Computed values

TASK run on Si_C near the SiO2/4H-SiC polar-face interfaces (model 3), C-terminated (000-1) 4H-SiC/SiO2 interface 2, site 3.0 Å from it on the 4H-SiC side, bonded to 4 Si (remark: one site in one model; shallow levels aren't counted) finished: equilibrium charge state for EF = E_VBM of 4H-SiC = 1 e, lowest-formation-energy charge state at the 4H-SiC conduction band minimum = 0.00 e